Relaxed structures from a DFT study of Mo on Si's site at the Si core of the basal 90° Shockley partial in SiC (P63mc)

They can include metastable forms and reference structures, such as a clean host or a free molecule. Learned potentials proposed many of the starting structures, and made any amorphous part.

The defect in the dipole's cell (C448MoSi447, net moment 2 μB), relaxed in r2SCAN:
896
Lattice="19.5304 -20.1947 -1.4829 17.7455 20.1947 1.5496 0 0 12.3107" pbc="T T T"
C 7.011 -2.979 -0.085
Si 5.334 -2.253 -0.105
C 19.109 -17.97 -0.038
Si 20.906 -17.345 -0.038
C 20.987 -15.451 -0.013
C 15.694 -15.424 -0.017
Si 17.467 -14.801 -0.011
Si 22.779 -14.827 -0.006
C 17.502 -12.908 0.012
C 22.816 -12.921 0.022
Si 15.739 -12.275 0.013
Si 21.043 -12.286 0.02
Si 26.389 -12.314 0.045
C 10.43 -10.412 0.025
C 15.737 -10.396 0.033
C 21.053 -10.391 0.04
Si 13.964 -9.778 0.033
Si 19.273 -9.76 0.041
Si 24.619 -9.748 0.049
C 8.648 -7.95 0.005
Si 10.42 -7.356 0.038
C 31.813 -5.315 0.027
Si 6.935 -4.852 -0.033
Si 28.178 -4.573 0.037
C 33.737 -2.81 -0.009
C 28.168 -2.595 0.003
Si 31.969 -2.148 -0.024
C 26.399 -10.396 0.052
C 13.941 -7.9 0.052
C 19.25 -7.864 0.061
C 24.615 -7.831 0.065
C 29.973 -7.823 0.052
Si 15.696 -7.258 0.061
Si 21.021 -7.232 0.067
Si 26.399 -7.178 0.067
C 10.412 -5.507 0.062
C 15.643 -5.375 0.087
C 20.966 -5.341 0.089
C 26.383 -5.256 0.082
Si 12.138 -4.818 0.086
Si 17.39 -4.727 0.092
Si 22.735 -4.696 0.097
C 12.083 -2.934 0.134
C 17.275 -2.835 0.117
C 22.617 -2.803 0.128
Si 15.479 -2.218 0.127
Si 20.789 -2.188 0.122
Si 26.222 -2.07 0.133
C 20.571 -0.303 0.141
Si 18.763 0.323 0.131
Si 10.319 -2.407 0.158
C 15.251 -0.333 0.155
Si 13.424 0.279 0.2
Si 24.004 0.338 0.199
C 25.831 -0.189 0.304
C 9.896 -0.573 0.453
C 8.309 -0.557 1.1
C 29.627 -0.194 1.308
C 4.438 -2.875 1.446
Si 7.89 -2.391 1.441
Si 2.715 -2.213 1.448
C 2.933 -0.318 1.408
Si 4.761 0.293 1.362
Si 31.417 0.388 1.424
C 4.94 2.184 1.427
Si 6.779 2.768 1.437
Si 18.252 -17.332 1.503
C 23.659 -15.471 1.529
C 18.333 -15.441 1.525
Si 14.839 -14.776 1.527
Si 20.114 -14.812 1.53
C 14.86 -12.893 1.549
Si 7.767 -7.35 1.537
C 7.779 -5.494 1.521
C 31 -2.758 1.529
Si 34.672 -2.185 1.523
Si 29.21 -2.049 1.503
C 34.884 -0.291 1.486
Si 36.687 0.334 1.497
C 31.596 2.276 1.495
Si 33.369 2.883 1.508
Si 28.201 3.02 1.54
C 6.821 4.677 1.493
C 28.183 4.867 1.539
Si 29.954 5.452 1.538
Si 10.429 10.44 1.544
C 15.8 12.31 1.529
C 21.099 12.285 1.533
Si 17.584 12.932 1.526
Si 22.871 12.888 1.534
Si 12.242 12.976 1.528
C 17.645 14.825 1.504
C 22.908 14.764 1.51
Si 14.1 15.486 1.502
Si 19.436 15.453 1.499
C 19.556 17.35 1.467
Si 17.813 17.996 1.468
C 20.153 -12.913 1.554
C 25.489 -12.945 1.576
Si 13.094 -12.272 1.55
Si 18.385 -12.283 1.555
Si 23.714 -12.295 1.566
C 13.089 -10.405 1.568
C 18.389 -10.394 1.575
C 23.726 -10.389 1.583
Si 11.314 -9.805 1.566
Si 16.614 -9.765 1.576
Si 21.943 -9.755 1.583
Si 27.291 -9.746 1.594
C 11.302 -7.944 1.577
C 16.588 -7.875 1.597
C 21.928 -7.851 1.602
C 27.296 -7.818 1.602
Si 13.054 -7.297 1.593
Si 18.351 -7.243 1.603
Si 23.706 -7.21 1.608
Si 29.079 -7.169 1.59
C 13.018 -5.424 1.621
C 18.293 -5.355 1.627
C 23.664 -5.311 1.629
C 29.092 -5.234 1.577
Si 9.542 -4.917 1.602
Si 14.751 -4.752 1.63
Si 20.052 -4.715 1.633
Si 30.925 -4.659 1.563
Si 25.445 -4.645 1.631
C 10.508 2.086 1.649
Si 12.301 2.77 1.648
Si 17.693 2.838 1.643
C 12.235 4.673 1.605
C 17.61 4.727 1.613
C 22.916 4.762 1.612
Si 8.627 5.288 1.561
Si 14.018 5.333 1.604
Si 19.375 5.365 1.608
Si 24.659 5.441 1.598
C 8.636 7.221 1.555
C 13.99 7.241 1.579
C 19.337 7.258 1.583
C 24.638 7.313 1.583
C 29.958 7.321 1.558
Si 12.203 7.866 1.57
Si 17.557 7.88 1.579
Si 22.866 7.899 1.58
Si 28.184 7.926 1.562
C 12.206 9.78 1.551
C 17.549 9.772 1.557
C 22.854 9.77 1.562
Si 15.775 10.408 1.551
Si 21.087 10.399 1.555
Si 26.397 10.381 1.565
C 9.557 -3.086 1.667
C 14.65 -2.859 1.664
C 19.931 -2.822 1.658
C 25.349 -2.742 1.671
Si 12.866 -2.26 1.683
Si 18.122 -2.201 1.658
Si 23.479 -2.167 1.677
C 17.915 -0.316 1.672
C 23.205 -0.296 1.736
Si 16.101 0.309 1.685
Si 21.407 0.337 1.689
C 15.931 2.202 1.652
C 21.217 2.227 1.663
Si 22.95 2.878 1.668
C 12.574 -0.377 1.766
C 26.511 2.335 1.782
Si 10.703 0.186 1.893
Si 26.647 0.503 1.93
Si 7.493 0.208 2.746
Si 28.852 0.534 2.828
C 5.621 -0.359 2.872
C 19.11 -17.97 3.039
Si 20.907 -17.345 3.039
Si 6.935 -4.852 3.044
C 7.011 -2.978 2.993
Si 5.334 -2.253 2.972
C 32.244 -0.263 2.976
Si 2.076 0.321 2.956
Si 34.042 0.349 3.02
C 7.685 2.106 2.966
C 2.245 2.213 2.979
C 34.213 2.24 3.045
Si 4.059 2.827 2.974
Si 30.788 2.942 3.049
Si 5.932 5.333 3.033
C 14.976 14.842 3.044
C 20.289 14.808 3.043
Si 22.07 15.423 3.04
Si 16.779 15.466 3.039
C 16.897 17.364 3.012
C 20.988 -15.451 3.065
C 15.695 -15.424 3.061
Si 17.468 -14.801 3.067
Si 22.779 -14.827 3.072
C 17.502 -12.908 3.09
C 22.816 -12.921 3.099
Si 15.739 -12.276 3.091
Si 21.044 -12.286 3.097
Si 26.389 -12.314 3.123
C 10.429 -10.415 3.101
C 15.737 -10.396 3.11
C 21.053 -10.391 3.117
C 26.399 -10.396 3.129
Si 13.964 -9.778 3.11
Si 19.273 -9.76 3.118
Si 24.619 -9.748 3.127
C 8.648 -7.95 3.083
C 13.941 -7.9 3.129
C 19.249 -7.864 3.139
C 24.615 -7.831 3.143
C 29.973 -7.824 3.129
Si 10.42 -7.356 3.115
Si 15.696 -7.259 3.139
Si 21.021 -7.232 3.145
Si 26.399 -7.178 3.144
C 10.412 -5.507 3.14
C 31.814 -5.317 3.104
Si 28.18 -4.576 3.116
C 33.738 -2.811 3.068
C 28.17 -2.603 3.084
Si 31.97 -2.15 3.054
C 29.038 2.384 3.055
Si 9.544 2.694 3.139
C 9.527 4.628 3.118
C 14.932 4.711 3.15
C 25.543 4.831 3.136
C 30.819 4.816 3.071
Si 11.319 5.298 3.133
Si 16.706 5.354 3.146
Si 22.025 5.384 3.147
Si 27.3 5.464 3.088
C 11.31 7.222 3.111
C 16.669 7.253 3.121
C 21.992 7.269 3.122
C 27.294 7.326 3.097
Si 9.53 7.867 3.095
Si 14.883 7.874 3.115
Si 20.217 7.885 3.119
Si 25.519 7.917 3.113
C 9.537 9.79 3.083
C 14.881 9.773 3.093
C 20.206 9.769 3.098
C 25.512 9.777 3.106
Si 13.104 10.418 3.087
Si 18.437 10.405 3.092
Si 23.737 10.387 3.098
C 13.126 12.33 3.069
C 18.457 12.3 3.069
C 23.739 12.26 3.078
Si 14.92 12.945 3.065
Si 20.234 12.919 3.067
C 15.643 -5.375 3.164
C 20.965 -5.341 3.167
C 26.383 -5.256 3.159
Si 12.138 -4.818 3.163
Si 17.39 -4.728 3.17
Si 22.735 -4.698 3.177
C 12.083 -2.933 3.212
C 17.274 -2.835 3.195
C 22.615 -2.807 3.21
Si 10.319 -2.407 3.235
Si 15.479 -2.218 3.205
Si 20.788 -2.19 3.201
Si 26.222 -2.086 3.222
C 15.251 -0.333 3.232
C 20.567 -0.307 3.223
Si 18.762 0.322 3.212
C 13.241 2.171 3.2
C 18.59 2.215 3.19
C 23.862 2.256 3.197
Si 15.014 2.819 3.186
Si 20.338 2.852 3.191
Si 25.568 2.969 3.217
C 20.269 4.739 3.154
Si 13.423 0.279 3.278
Si 24.042 0.362 3.279
C 25.832 -0.239 3.4
C 9.896 -0.573 3.53
C 8.309 -0.557 4.177
C 29.64 -0.203 4.393
Si 4.761 0.293 4.439
C 4.438 -2.875 4.523
Si 7.89 -2.391 4.519
Si 2.715 -2.213 4.526
C 2.933 -0.318 4.486
Si 31.425 0.384 4.506
C 4.94 2.184 4.505
Si 6.779 2.768 4.514
C 19.556 17.35 4.545
Si 17.813 17.996 4.545
C 18.01 19.892 4.518
Si 18.255 -17.333 4.581
C 23.659 -15.471 4.607
C 18.334 -15.441 4.602
Si 14.838 -14.776 4.603
Si 20.115 -14.812 4.607
C 14.859 -12.894 4.626
C 20.154 -12.913 4.631
Si 13.093 -12.272 4.627
Si 18.386 -12.282 4.632
Si 23.714 -12.295 4.644
C 13.089 -10.405 4.644
Si 11.314 -9.806 4.642
Si 7.767 -7.349 4.615
C 7.779 -5.493 4.598
Si 30.926 -4.661 4.641
C 31.003 -2.762 4.607
Si 34.672 -2.185 4.601
Si 29.214 -2.055 4.582
C 34.885 -0.291 4.564
Si 36.688 0.333 4.575
C 31.604 2.273 4.577
Si 33.373 2.882 4.588
Si 28.173 3.016 4.603
C 6.821 4.677 4.571
C 28.18 4.865 4.615
Si 8.627 5.288 4.638
Si 29.951 5.449 4.614
C 8.636 7.221 4.633
C 29.955 7.319 4.635
Si 12.203 7.866 4.647
Si 28.18 7.921 4.638
C 12.206 9.78 4.628
C 17.549 9.772 4.634
C 22.855 9.768 4.64
Si 10.429 10.44 4.621
Si 15.775 10.409 4.628
Si 21.088 10.398 4.633
Si 26.398 10.382 4.643
C 15.799 12.311 4.607
C 21.099 12.284 4.611
Si 17.584 12.932 4.604
Si 22.871 12.888 4.612
Si 12.242 12.975 4.605
C 17.645 14.825 4.582
C 22.908 14.765 4.588
Si 14.1 15.485 4.579
Si 19.436 15.453 4.577
C 25.489 -12.945 4.654
C 18.389 -10.394 4.652
C 23.726 -10.39 4.661
Si 16.614 -9.764 4.653
Si 21.942 -9.756 4.661
Si 27.291 -9.747 4.672
C 11.302 -7.944 4.654
C 16.588 -7.875 4.674
C 21.927 -7.852 4.68
C 27.296 -7.819 4.679
Si 13.054 -7.297 4.67
Si 18.351 -7.243 4.681
Si 23.706 -7.213 4.686
Si 29.08 -7.17 4.668
C 13.018 -5.424 4.698
C 18.293 -5.356 4.704
C 23.663 -5.315 4.708
C 29.093 -5.236 4.655
Si 9.542 -4.916 4.68
Si 14.751 -4.752 4.708
Si 20.051 -4.716 4.711
Si 25.443 -4.652 4.712
C 9.557 -3.086 4.745
C 14.649 -2.859 4.741
C 19.929 -2.823 4.736
Si 18.121 -2.202 4.736
C 10.508 2.086 4.726
C 15.929 2.202 4.731
C 21.241 2.228 4.728
C 26.435 2.385 4.739
Si 12.3 2.77 4.726
Si 17.691 2.838 4.722
Si 22.979 2.875 4.729
C 12.235 4.673 4.682
C 17.609 4.727 4.691
C 22.917 4.761 4.689
Si 14.017 5.333 4.682
Si 19.374 5.367 4.687
Si 24.661 5.434 4.673
C 13.99 7.241 4.657
C 19.336 7.259 4.661
C 24.641 7.303 4.655
Si 17.556 7.881 4.657
Si 22.867 7.896 4.657
C 25.346 -2.756 4.753
Si 12.866 -2.26 4.761
Si 23.482 -2.162 4.751
C 12.574 -0.377 4.844
C 17.913 -0.317 4.751
C 23.213 -0.283 4.804
Si 16.1 0.309 4.763
Si 21.412 0.336 4.764
Si 10.702 0.186 4.971
Si 26.627 0.538 4.969
Si 7.493 0.208 5.824
C 5.621 -0.359 5.95
Si 28.842 0.545 5.885
Si 5.334 -2.253 6.05
Si 2.076 0.322 6.034
C 7.685 2.106 6.044
C 19.11 -17.97 6.118
Si 20.906 -17.345 6.118
C 20.988 -15.451 6.143
C 15.696 -15.424 6.137
Si 17.469 -14.801 6.144
Si 22.779 -14.827 6.15
Si 6.935 -4.852 6.122
C 7.011 -2.978 6.07
C 33.739 -2.812 6.146
Si 31.972 -2.151 6.132
C 32.247 -0.265 6.057
Si 34.044 0.349 6.099
C 2.245 2.213 6.057
C 34.22 2.239 6.122
C 29.021 2.391 6.116
Si 4.058 2.827 6.052
Si 30.779 2.942 6.119
C 30.817 4.816 6.147
Si 5.932 5.333 6.111
C 13.126 12.33 6.147
C 18.457 12.3 6.147
Si 14.92 12.945 6.143
Si 20.234 12.919 6.145
C 14.977 14.841 6.122
C 20.289 14.808 6.121
Si 22.07 15.423 6.117
Si 16.779 15.466 6.117
C 16.898 17.363 6.09
C 17.503 -12.907 6.167
C 22.816 -12.921 6.177
Si 15.74 -12.275 6.167
Si 21.043 -12.287 6.175
Si 26.39 -12.314 6.201
C 10.429 -10.415 6.178
C 15.737 -10.396 6.187
C 21.053 -10.392 6.195
C 26.399 -10.396 6.207
Si 13.964 -9.778 6.187
Si 19.273 -9.76 6.196
Si 24.619 -9.749 6.205
C 8.648 -7.949 6.16
C 13.941 -7.9 6.207
C 19.249 -7.864 6.216
C 24.615 -7.833 6.221
C 29.973 -7.824 6.207
Si 10.42 -7.355 6.192
Si 15.696 -7.259 6.216
Si 21.021 -7.233 6.222
Si 26.399 -7.18 6.222
C 10.412 -5.507 6.217
C 15.643 -5.375 6.242
C 20.966 -5.341 6.245
C 26.384 -5.261 6.237
C 31.814 -5.317 6.183
Si 12.138 -4.818 6.241
Si 17.39 -4.728 6.248
Si 28.179 -4.577 6.193
C 28.17 -2.604 6.159
Si 9.543 2.694 6.217
C 9.527 4.628 6.196
C 14.931 4.711 6.227
C 20.271 4.738 6.229
C 25.543 4.833 6.211
Si 11.319 5.298 6.211
Si 16.704 5.355 6.223
Si 22.026 5.382 6.223
Si 27.3 5.466 6.165
C 11.31 7.222 6.188
C 16.668 7.253 6.199
C 21.993 7.268 6.199
C 27.295 7.326 6.175
Si 9.531 7.867 6.172
Si 14.882 7.874 6.192
Si 20.217 7.885 6.196
Si 25.519 7.914 6.188
C 9.537 9.79 6.161
C 14.881 9.774 6.171
C 20.206 9.769 6.175
C 25.511 9.775 6.182
Si 13.104 10.418 6.164
Si 18.437 10.405 6.169
Si 23.737 10.387 6.175
C 23.739 12.26 6.156
Si 22.735 -4.697 6.252
C 12.083 -2.933 6.29
C 17.273 -2.836 6.273
C 22.615 -2.803 6.283
Si 10.319 -2.407 6.313
Si 15.478 -2.219 6.282
Si 20.788 -2.189 6.277
Si 26.223 -2.081 6.291
C 15.249 -0.334 6.31
C 20.569 -0.306 6.297
Si 18.763 0.322 6.287
C 13.239 2.171 6.278
C 18.598 2.215 6.263
C 23.864 2.258 6.271
Si 15.011 2.819 6.263
Si 20.349 2.851 6.26
Si 25.568 2.971 6.252
Si 13.423 0.279 6.356
Si 24.046 0.366 6.354
C 25.843 -0.226 6.462
C 9.896 -0.573 6.608
C 8.309 -0.558 7.255
C 29.624 -0.196 7.46
Si 4.761 0.293 7.517
C 4.438 -2.875 7.601
Si 7.89 -2.391 7.596
Si 2.715 -2.213 7.603
C 2.933 -0.318 7.564
C 34.886 -0.291 7.643
Si 31.418 0.386 7.579
C 4.94 2.184 7.582
C 31.606 2.274 7.644
Si 6.779 2.768 7.592
C 6.821 4.677 7.648
C 19.556 17.35 7.622
Si 17.813 17.996 7.623
C 18.01 19.892 7.596
Si 18.252 -17.332 7.659
C 23.659 -15.471 7.685
C 18.333 -15.441 7.68
Si 14.841 -14.774 7.68
Si 20.114 -14.812 7.685
C 14.861 -12.892 7.703
C 20.153 -12.913 7.709
C 25.489 -12.945 7.732
Si 13.095 -12.27 7.703
Si 18.385 -12.283 7.71
Si 23.714 -12.295 7.722
C 13.089 -10.404 7.722
C 18.389 -10.394 7.73
C 23.726 -10.39 7.739
Si 11.314 -9.804 7.719
Si 16.614 -9.765 7.731
Si 21.942 -9.756 7.739
Si 27.291 -9.747 7.75
C 11.302 -7.943 7.731
Si 7.767 -7.349 7.693
Si 13.054 -7.297 7.748
Si 29.08 -7.17 7.745
C 7.779 -5.494 7.676
C 29.093 -5.236 7.733
Si 30.925 -4.66 7.718
C 31.001 -2.759 7.684
Si 34.673 -2.185 7.679
Si 29.21 -2.051 7.656
Si 36.688 0.334 7.653
Si 33.375 2.882 7.661
Si 28.177 3.02 7.671
C 28.182 4.869 7.692
Si 8.627 5.288 7.716
Si 24.661 5.435 7.746
Si 29.952 5.451 7.691
C 8.636 7.221 7.71
C 13.99 7.241 7.734
C 19.335 7.259 7.738
C 24.641 7.304 7.729
C 29.956 7.321 7.712
Si 12.203 7.866 7.725
Si 17.556 7.881 7.734
Si 22.866 7.896 7.733
Si 28.18 7.922 7.716
C 12.206 9.779 7.706
C 17.549 9.772 7.712
C 22.855 9.768 7.717
Si 10.429 10.439 7.699
Si 15.775 10.409 7.706
Si 21.088 10.398 7.711
Si 26.398 10.383 7.719
C 15.799 12.311 7.685
C 21.099 12.285 7.688
Si 17.584 12.932 7.682
Si 22.871 12.888 7.689
Si 12.242 12.975 7.684
C 17.645 14.825 7.659
C 22.908 14.765 7.665
Si 14.101 15.485 7.657
Si 19.436 15.453 7.654
C 16.587 -7.875 7.752
C 21.927 -7.852 7.758
C 27.296 -7.819 7.758
Si 18.351 -7.243 7.759
Si 23.706 -7.213 7.763
C 13.018 -5.424 7.776
C 18.293 -5.356 7.782
C 23.663 -5.315 7.784
Si 9.542 -4.917 7.758
Si 14.751 -4.752 7.786
Si 20.051 -4.716 7.788
Si 25.443 -4.652 7.786
C 9.557 -3.086 7.823
C 14.649 -2.859 7.819
C 19.929 -2.823 7.812
C 25.346 -2.756 7.822
Si 12.866 -2.26 7.839
Si 18.121 -2.202 7.813
Si 23.482 -2.161 7.825
C 17.913 -0.317 7.826
Si 16.1 0.309 7.839
Si 21.412 0.336 7.839
C 10.508 2.086 7.804
C 15.929 2.202 7.806
C 21.242 2.229 7.802
C 26.438 2.386 7.769
Si 12.3 2.77 7.804
Si 17.69 2.838 7.795
Si 22.981 2.876 7.8
C 12.235 4.673 7.76
C 17.609 4.727 7.767
C 22.918 4.761 7.765
Si 14.017 5.333 7.76
Si 19.373 5.367 7.762
C 12.574 -0.377 7.922
C 23.213 -0.282 7.877
Si 10.702 0.186 8.048
Si 26.624 0.543 8.043
Si 7.493 0.208 8.901
C 5.621 -0.359 9.027
Si 28.84 0.556 8.961
C 7.011 -2.978 9.148
Si 5.334 -2.253 9.128
C 32.242 -0.262 9.132
Si 2.076 0.321 9.111
C 7.685 2.106 9.122
C 2.245 2.213 9.135
Si 4.058 2.827 9.13
C 19.109 -17.97 9.195
Si 20.906 -17.345 9.195
C 20.987 -15.451 9.22
C 15.695 -15.423 9.216
Si 17.468 -14.801 9.222
Si 22.779 -14.827 9.228
C 17.502 -12.907 9.245
Si 15.739 -12.275 9.246
C 8.648 -7.95 9.238
Si 6.935 -4.852 9.2
C 33.738 -2.811 9.224
C 28.168 -2.602 9.234
Si 31.97 -2.149 9.209
Si 34.041 0.35 9.175
C 34.214 2.24 9.201
C 29.048 2.4 9.171
Si 30.794 2.948 9.186
C 30.823 4.821 9.222
Si 5.932 5.333 9.188
Si 27.303 5.468 9.242
Si 9.53 7.867 9.25
C 9.537 9.79 9.239
C 14.881 9.773 9.248
Si 13.104 10.418 9.242
Si 18.437 10.405 9.247
C 13.126 12.33 9.225
C 18.457 12.3 9.224
C 23.739 12.261 9.233
Si 14.92 12.945 9.221
Si 20.234 12.92 9.223
C 14.977 14.841 9.2
C 20.289 14.808 9.198
Si 22.07 15.423 9.195
Si 16.779 15.466 9.195
C 16.898 17.363 9.168
C 22.816 -12.921 9.255
Si 21.043 -12.286 9.253
Si 26.389 -12.314 9.279
C 10.43 -10.411 9.254
C 15.737 -10.396 9.266
C 21.052 -10.391 9.273
C 26.399 -10.396 9.285
Si 13.964 -9.778 9.265
Si 19.272 -9.76 9.274
Si 24.619 -9.748 9.282
C 13.941 -7.9 9.285
C 19.249 -7.864 9.294
C 24.615 -7.832 9.299
C 29.973 -7.824 9.285
Si 10.42 -7.356 9.27
Si 15.696 -7.259 9.294
Si 21.021 -7.233 9.3
Si 26.399 -7.178 9.3
C 10.412 -5.507 9.295
C 15.643 -5.375 9.32
C 20.965 -5.342 9.322
C 26.382 -5.257 9.315
C 31.813 -5.316 9.26
Si 12.138 -4.818 9.319
Si 17.39 -4.728 9.325
Si 22.735 -4.698 9.328
Si 28.179 -4.575 9.27
C 18.59 2.214 9.336
C 23.867 2.257 9.346
Si 9.543 2.694 9.294
Si 15.014 2.819 9.34
Si 20.338 2.852 9.328
Si 25.574 2.973 9.287
C 9.527 4.628 9.274
C 14.932 4.711 9.305
C 20.268 4.738 9.304
C 25.545 4.835 9.283
Si 11.319 5.298 9.289
Si 16.706 5.354 9.301
Si 22.024 5.384 9.298
C 11.31 7.222 9.266
C 16.669 7.253 9.276
C 21.991 7.27 9.275
C 27.295 7.329 9.253
Si 14.883 7.874 9.27
Si 20.216 7.885 9.273
Si 25.519 7.919 9.262
C 20.205 9.769 9.253
C 25.512 9.778 9.258
Si 23.737 10.388 9.253
C 12.083 -2.934 9.367
C 17.274 -2.835 9.351
C 22.615 -2.807 9.357
Si 10.319 -2.407 9.391
Si 15.479 -2.219 9.36
Si 20.788 -2.19 9.353
Si 26.219 -2.087 9.361
C 15.251 -0.333 9.388
C 20.567 -0.307 9.371
Si 13.423 0.279 9.433
Si 18.762 0.322 9.362
Si 24.043 0.361 9.429
C 13.241 2.171 9.356
C 25.831 -0.241 9.526
C 9.896 -0.573 9.686
C 8.309 -0.558 10.333
C 29.624 -0.19 10.536
C 2.934 -0.318 10.641
Si 4.761 0.293 10.595
Si 18.251 -17.332 10.737
C 4.438 -2.875 10.679
Si 7.89 -2.391 10.674
Si 2.715 -2.213 10.681
Si 29.209 -2.047 10.732
C 34.884 -0.291 10.719
Si 36.687 0.334 10.73
Si 31.416 0.389 10.656
C 4.94 2.184 10.66
C 26.525 2.331 10.721
C 31.596 2.277 10.727
Si 6.779 2.768 10.67
Si 33.369 2.883 10.742
Si 28.214 3.025 10.725
C 6.821 4.677 10.726
C 17.645 14.825 10.737
C 22.908 14.765 10.743
Si 14.1 15.486 10.735
Si 19.436 15.453 10.732
C 19.556 17.35 10.7
Si 17.813 17.996 10.701
C 18.01 19.892 10.674
C 23.659 -15.471 10.762
C 18.333 -15.441 10.758
Si 14.838 -14.776 10.759
Si 20.114 -14.812 10.763
C 14.86 -12.893 10.781
C 20.153 -12.913 10.787
C 25.489 -12.945 10.81
Si 13.094 -12.27 10.783
Si 18.385 -12.283 10.788
Si 23.714 -12.295 10.8
C 13.089 -10.404 10.8
C 18.389 -10.394 10.808
C 23.726 -10.389 10.817
Si 11.314 -9.805 10.798
Si 16.614 -9.764 10.809
Si 21.942 -9.755 10.816
Si 27.291 -9.746 10.827
C 11.302 -7.944 10.81
C 16.588 -7.875 10.83
C 21.927 -7.851 10.835
C 27.296 -7.818 10.835
Si 7.767 -7.349 10.77
Si 13.053 -7.297 10.826
Si 18.351 -7.243 10.836
Si 23.706 -7.211 10.841
Si 29.079 -7.169 10.823
C 7.779 -5.494 10.754
C 29.092 -5.234 10.811
Si 9.542 -4.917 10.835
Si 30.924 -4.658 10.796
C 30.999 -2.757 10.762
Si 34.672 -2.184 10.756
C 12.235 4.673 10.838
C 17.61 4.727 10.845
C 22.915 4.763 10.84
C 28.189 4.872 10.767
Si 8.627 5.288 10.794
Si 14.018 5.333 10.837
Si 19.375 5.365 10.84
Si 24.657 5.448 10.814
Si 29.957 5.455 10.766
C 8.636 7.221 10.788
C 13.99 7.241 10.812
C 19.337 7.258 10.816
C 24.636 7.317 10.799
C 29.959 7.324 10.789
Si 12.203 7.866 10.803
Si 17.557 7.88 10.812
Si 22.865 7.9 10.809
Si 28.184 7.927 10.792
C 12.206 9.779 10.784
C 17.549 9.772 10.79
C 22.853 9.771 10.794
Si 10.429 10.44 10.777
Si 15.775 10.408 10.784
Si 21.087 10.399 10.788
Si 26.397 10.382 10.798
C 15.8 12.31 10.763
C 21.099 12.285 10.766
Si 17.584 12.932 10.76
Si 22.871 12.888 10.767
Si 12.242 12.976 10.761
C 13.018 -5.424 10.853
C 18.293 -5.355 10.86
C 23.664 -5.312 10.862
Si 14.751 -4.752 10.863
Si 20.052 -4.715 10.866
Si 25.444 -4.647 10.866
C 9.557 -3.086 10.9
C 14.65 -2.859 10.897
C 19.931 -2.822 10.891
C 25.348 -2.747 10.904
Si 12.866 -2.26 10.916
Si 18.122 -2.201 10.891
Si 23.479 -2.168 10.899
C 17.915 -0.316 10.905
C 23.206 -0.297 10.946
Si 16.101 0.309 10.917
Si 21.408 0.336 10.913
C 10.508 2.086 10.882
C 15.931 2.202 10.884
C 21.219 2.227 10.866
Si 12.301 2.77 10.882
Si 17.693 2.837 10.874
Si 22.952 2.878 10.861
C 12.574 -0.377 10.999
Si 10.703 0.186 11.126
Si 26.643 0.515 11.091
Si 7.493 0.208 11.979
Si 28.837 0.544 12.047
C 5.621 -0.359 12.105
C 32.241 -0.261 12.209
Si 2.076 0.321 12.189
C 7.686 2.106 12.199
C 2.245 2.213 12.212
Si 4.058 2.827 12.207
C 16.897 17.364 12.245
Si 34.04 0.35 12.253
C 34.213 2.24 12.278
C 29.013 2.393 12.27
Si 30.776 2.944 12.274
C 30.817 4.817 12.303
Si 5.932 5.333 12.266
Si 27.314 5.481 12.317
C 11.31 7.222 12.344
C 27.306 7.341 12.33
Si 9.53 7.867 12.328
Si 14.883 7.874 12.348
Si 25.52 7.91 12.343
C 9.537 9.79 12.316
C 14.881 9.773 12.326
C 20.206 9.768 12.331
C 25.511 9.774 12.338
Si 13.104 10.418 12.32
Si 18.437 10.404 12.325
Si 23.737 10.387 12.331
C 13.126 12.33 12.303
C 18.457 12.3 12.302
C 23.739 12.26 12.311
Si 14.92 12.945 12.298
Si 20.234 12.92 12.3
C 14.976 14.842 12.277
C 20.289 14.808 12.276
Si 22.07 15.423 12.273
Si 16.779 15.466 12.272
C 13.241 2.171 12.433
C 18.595 2.215 12.418
C 23.707 2.191 12.427
Si 9.544 2.694 12.372
Si 15.014 2.819 12.418
Si 20.345 2.85 12.414
Mo 25.583 2.886 12.407
C 9.527 4.628 12.351
C 14.932 4.711 12.383
C 20.272 4.737 12.385
C 25.546 4.928 12.356
Si 11.319 5.298 12.367
Si 16.706 5.354 12.379
Si 22.027 5.382 12.378
C 16.669 7.253 12.354
C 21.995 7.269 12.354
Si 20.218 7.884 12.351
C 18.01 19.892 13.751
